Simulation summary

r²SCAN+rVV10 gives the reaction O-H* + Ti(C5Me5)(OMe)3 → O-Ti(C5Me5)(OMe)2* + MeOH (first ligand exchange) on α-Al$_2$O$_3$(0001) hydroxylated to 15.3 bridging OH/nm² (1.37 nm² supercell) a Hirshfeld partial charge of the reacting Ti at the TS of 0.91 e.